First-principles data

The reaction HCl(g) → HCl(surface, split or whole) on rearranged OH-bearing amorphous SiO2 surface at an adsorbed HCl coverage of 0.7 nm⁻² (1.45 nm² cell) was studied in (RPA+rSE)@PBEsol//r2SCAN+rVV10 (remark: not checked against measurements; a rebuilt layer, which a real surface needn't reach; one patch of a glass that a learned potential made), where its mean differential reaction energy over the range from zero to this coverage equals -0.56 eV.
an Al vacancy near the interface of pseudomorphic Al0.5Ga0.5N on GaN(0001) (4.1 Å into the Al0.5Ga0.5N from interface 1, the Ga face, (0001), of GaN against Al0.5Ga0.5N, at a site bonded to 4 N) was studied in hybrid DFT (HSE06) (remark: one site in one model; a metastable level; a broken-symmetry spin state; this method missed its lab check), where its ET,vert(+1→0) − EV(GaN) equals 1.08 eV, its Franck-Condon shift in the final state of the +1 → 0 charge transition equals 0.37 eV, its ET,vert(0→+1) − EV(GaN) equals 0.35 eV, its Franck-Condon shift in the final state of the 0 → +1 charge transition equals 0.36 eV and its total mass-weighted displacement, +1/0 equals 1.4 amu^½ Å.
The removal of one surface atom as IrO2(g) on O/Ir(111) with 3.9 O atoms nm⁻² adsorbed on the originally clean surface (0.76 nm² cell) was studied in rev-vdW-DF2//r2SCAN+rVV10 (remark: not checked against measurements; an upper bound), where its removal energy of the most easily removed site found, with surface species providing any ligands equals 6.76 eV.
A surface Ti atom (bonded to 5 N, and to Zn of the adsorbate; 0.1 Å below the adsorbate-free surface's top heavy atom) beside the adsorbed product of the step ZnEt* → Zn* + Et* (earlier: ZnEt2 dissociates at its bond to Et) on bare TiN(100) (coverage 0.86 per nm²) was studied in r2SCAN+rVV10 (remark: the product may have lower forms), where its smallest bond length d(Ti–N) equals 2.03 Å, its longest Ti-N bond distance equals 2.13 Å and its d(Ti–Zn_ads) equals 2.83 Å.
Vacancy-mediated rhodium diffusion in orthorhombic Ni2Si in Pnma (on Ni's site, paired with a vacancy of Ni, axes b < a < c) was studied in DFT (r2SCAN), where its net atomic charge of Rh from Bader analysis, lowest-energy state equals -0.72 e, its Rh magnetic moment in the lowest-energy configuration equals 0 μB, its ground-state relaxation volume equals 0.6 Å3, its shortest Rh–Si interatomic distance in the most stable configuration equals 2.35 Å and its shortest Rh–Ni interatomic distance in the most stable configuration equals 2.62 Å.
layer-ordered wurtzite AlN with Y on 16.7% of cation sites, all in every second (0001) cation layer (stress-free, Al40Y8N48 cell, uniform polarization reversal through the layered hexagonal structure) was studied in DFT (r2SCAN), where its half the switched polarization along c equals 121.4 μC/cm2.
the aqueous cleavage of the Zn-O bond of Zn(OH)(H2O)2-OGa(OH)2(H2O) (a cluster model of an oxide of In, Ga, Zn or Sn, such as IGZO or ITO) by water (3 further explicit waters, in pure water, hydrolysis) was studied in r2SCAN-D4/SMD//B3LYP-D4 (remark: this method missed its lab check; includes the metal's uptake of water; the metal may hold too few waters; forms with a further bridge, which can be much lower, were left out), where its free energy of the product complex with respect to the isolated reactants at 25 °C equals -5.4 kJ/mol.
the reaction Rh(acac)(cod)* → Rh(cyclo[CCH2CH2CHCHCH2CH2CH])(acac)* + H* on Rh(211) precovered with 11.2 B per nm² (1.78 nm² cell, acac: acetylacetonate, cod: 1,5-cyclooctadiene) was studied in harmonic transition-state theory on optB88-vdW//rev-vdW-DF2 (remark: the same calculation in rev-vdW-DF2 missed its lab check on clean surfaces' barriers; the surface itself rearranges; may be too fast, as any rise to the separated fragments isn't counted), where its log₁₀ of the forward rate constant kf (s⁻¹) at 200 °C equals 6.5, its log₁₀ of the forward rate constant kf (s⁻¹) at 300 °C equals 7.6 and its log₁₀ of the forward rate constant kf (s⁻¹) at 400 °C equals 8.4.
A hydroxyl's O at interstitial H (charge +1) in amorphous In-Ga-Zn oxide (In:Ga:Zn = 10:1:1) was studied in LAK on r2SCAN geometries (remark: such values missed their lab check; a learned potential made the glass; some sites aren't minima in HSE06; some sites include a lasting rearrangement of the glass), where its mean absolute value of C_Q(O-17) over the 13 sites bonded to 3 In equals 5.60 MHz.
Within LAK with a full core hole on r2SCAN geometries, an O atom (neighbours Ga at 1.85 Å (which has 4 O), Ga at 2.01 Å (5 O), In at 2.04 Å (6 O)) in amorphous In-Ga-Zn-O (In:Ga:Zn = 1:4:1) (defect-free, quenched sample 7, 1 eV broadening, energy scale calibrated to ZnO's measured peak) (remark: not checked against measurements; a learned potential made the glass) is found to have an O K-edge XANES peak height (absolute cross section, peak 1 of 2) of 0.92 Mb and an oxygen K-edge photoabsorption cross section at peak 2 of 2 of 0.85 Mb.
a regular Si-Si bond with added 2 H near the interface of SiO2 on Si0.75Ge0.25(001) strained to Si (1.5 Å into the Si0.75Ge0.25 from interface 1) was studied in DFT (r2SCAN) (remark: one site in one model; its depth differs with its charge; this method missed its lab check), where its length of the Si-H bond, charge 0 equals 1.475 Å, its harmonic ν(Si-H) at charge state 0 equals 2258 cm-1, its anharmonic Si-H stretch LVM frequency, charge state 0 equals 2194 cm-1, its harmonic Si–deuterium stretch wavenumber, q = 0 equals 1625 cm-1 and its anharmonic stretch wavenumber of the Si-D bond, charge 0 equals 1591 cm-1.
Within DFT (r2SCAN), the 11 O atoms (those within 4 Å of the defect) at an O vacancy (charge 0; the missing O was bonded to 1 In and 2 Ga; nearest metals Ga at 1.5 Å, In at 1.9 Å, Ga at 2.4 Å, Ga at 3.3 Å and Ga at 3.7 Å) in amorphous In-Ga-Zn-O (In:Ga:Zn = 2:3:1) (remark: not checked against measurements; a learned potential made the glass) is found to have an average initial-state O 1s core-level binding energy shift relative to the same atoms in the defect-free structure of 0.02 eV.
Within RPBE//rev-vdW-DF2, the reaction CH2ICH* → CH2CH* + I* on W(110) (remark: not checked against measurements) is found to have a reaction energy with each species adsorbed separately of -2.36 eV.
Within DD-r2SCAN, C on O's site next to W on In's site in bixbyite In2O3 in Ia-3 (in its lowest form at each charge) (remark: not checked against measurements) is found to have a minimum eigenvalue of the elastic dipole tensor P(q = +3), electron chemical potential at the VBM (positive for a defect that expands the host) of 0.5 eV, an intermediate principal double-force moment of the defect (elastic dipole, positive = expansive), charge +3, Fermi level at the top of the valence band of 5.5 eV and a largest eigenvalue of the defect force-dipole tensor at charge +3, with the Fermi level at the valence band edge (positive when the defect expands the lattice) of 8.0 eV.
A Ga atom (bonded to 4 O; 3.26 Å from the defect) at interstitial H (charge -1; as H on metal; nearest metals Zn at 1.6 Å, Zn at 1.7 Å, Zn at 2.9 Å, Zn at 3.1 Å and Ga at 3.2 Å) in a-GaZnO (Ga:Zn = 1:2) was studied in LAK on r2SCAN geometries (remark: such values missed their lab check; a learned potential made the glass; usually not the lowest form at this charge), where its ⁷¹Ga QCC (C_Q) equals -17.7 MHz.
As_i in ZB GaAs (net spin 0 μB at charge +1 and 1 μB at charge 0, in a metastable form at charge +1) was studied in DD-r2SCAN (remark: such values missed their lab check), where its emission linewidth at 0 K for electron capture by the +1 charge state equals 0.10 eV.